Formula	Symmetry	Case	Theory	Remark	Result
beta-Si₃N₄	-	complex of Al at the Si position and H at an interstitial site, spin magnetic moments of 0 and 1 μB in charge states 0 and -1, respectively, metastable in charge state 0	HISS	a lower electronic state was found; one charge is never the lowest (negative U); such values missed their lab check	E_rel (q = 0, from the q = -1 geometry) 5.14 eV
aqueous-phase scission of the indium–nitrogen bond in In(NH₂)₂(NH₃)-NHIn(NH₂)₂(NH₃) (a molecular model for InN) by HCl	-	route starting with metal binding of the new group, in 1 M pre-associated etchant with 3 extra explicit solvent waters	ωB97M-V/SMD//B3LYP-D4	this method missed its lab check; the change with temperature is unreliable; the metal has fewer neighbors than in many solids, so may react far more easily than its film; the metal may hold too few waters; ωB97M-V's barriers on metals are below measured ones; forms with a further bridge, which can be much lower, were left out	ΔG‡ at 80 °C (maximum rise in G from the reactants or any prior minimum) 65.1 kJ/mol; log10 of the reaction rate per bond in 1/s from the Eyring equation at 80 °C with the preassociated etchant complex at 1 M 3.2
Co substituting for Si at the coincidence interface of tetragonal MoSi2(110) with Ti-terminated TiN(111)	-	one solute atom per 0.71 nm², matched at 4:9 surface cells, rotated by 0.1°, TiN strained by 0.9% and 0.6%	r2SCAN meta-GGA	this method missed its lab check; an idealized interface, with no sites tried inside the TiN; the conductor would break within itself first	Rice-Wang strengthening energy per solute atom (positive = strengthening, negative = embrittling), solute remaining on the MoSi₂ surface -0.62 eV; change in work of separation per unit area, solute on the MoSi₂ fracture surface -0.14 J m⁻²
CO(ads) on NiAl(100) with Al termination	-	-	rev-vdW-DF2	-	shortest C–Al bond length between adsorbate and surface 1.96 Å; shortest C–Ni bond length between adsorbate and surface 2.17 Å; shortest O–Al bond length between adsorbate and surface 1.91 Å; d(C–O) in the adsorbate 1.48 Å
polar orthorhombic (Pca21) HfO2 with Ba on 6.25% of the cation sites and Nb on 12.5% of the cation sites	-	stress-free, one quasi-random Hf26Nb4Ba2O64 cell, single domain, axis 1 the long one and 3 along the polarization as counted from fluorite	r2SCAN meta-GGA	not checked against measurements	piezoelectric tensor element e33 -1.54 C m⁻²; piezoelectric tensor element e31 -2.94 C m⁻²; piezoelectric tensor element e32 -2.32 C m⁻²; piezoelectric tensor element e15 -0.49 C m⁻²; piezoelectric tensor element e24 0.49 C m⁻²
Rh(111)-supported Zn6 cluster	-	lowest-energy flat-lying configuration	DFT (PBEsol)	-	closest Zn···Zn contact within the cluster 2.65 Å; minimum distance to surface Rh atoms 2.52 Å; Bader charge transfer from the cluster to the support (positive when the cluster loses electrons) 1.31 e; Hirshfeld net spin population N↑ − N↓ of the cluster 0.0 Bohr magnetons; cluster–support adhesion energy, E_adh (gas-phase cluster fixed in the adsorbed geometry as reference, positive for binding) 11.30 eV
alpha-quartz SiO2	P3221	vacancy of Si next to interstitial H, net spin 0 μB at charge -1 and 1 μB at charge -2	DD-r²SCAN	a lower electronic state was found; one charge is never the lowest (negative U); other motions may carry the capture; one vibration describes it poorly; such barriers missed their lab check, and real ones can be far lower	Marcus barrier for hole capture in charge state -2 0.10 eV
dissociation of adsorbed BH₃ into adsorbed BH₂ and H on N(CH₃)₂-precovered Mo(110) (2.7 N(CH₃)₂ per nm²)	-	supercell area of 1.12 nm²	harmonic transition-state theory on rev-vdW-DF2	this method missed its lab check on clean surfaces' barriers; any barrier to entering the layer is left out	base-10 logarithm of the reaction probability per incident gas molecule at 300 °C, if not blocked by the layer 0.0
H diffusion in the Cu bulk	-	-	RPBE+D4	the same calculation in r2SCAN missed its lab check	total activation energy for diffusion 0.44 eV
Al	Fm-3m	interstitial Al at the 1/2⟨110⟩ edge dislocation, b = 1/2⟨110⟩, ξ ∥ ⟨112⟩, (111) glide plane, defect repeated periodically every 9.8 Å along the line	RPBE on PBEsol geometries	the same calculation in r2SCAN missed its lab check; may not be converged with the cell's size	segregation energy to the dislocation, sign chosen so that positive means attraction 2.08 eV
amorphous In-Zn oxide (In:Zn = 1:2)	-	O atom (bonded to 4 Zn; 3.35 Å from the defect) at an O vacancy holding two H (charge 0; as two H on metals; the missing O was bonded to 1 In and 3 Zn; nearest metals Zn at 1.8 Å, In at 1.8 Å, Zn at 2.2 Å, Zn at 2.7 Å and In at 3.2 Å)	LAK on r²SCAN geometries	such values missed their lab check; a learned potential made the glass	C_Q (e²qQ/h) of ¹⁷O 1.54 MHz
the product complex of the gas-phase protolysis TaH3Br2 + H2 → TaH4Br + HBr	-	singlet	ωB97X-D3(BJ)	-	S − S(separated reactants) at 298 K and 1 bar -103.3 J/(mol K); net charge of the first reactant fragment from Hirshfeld population analysis 0.01 e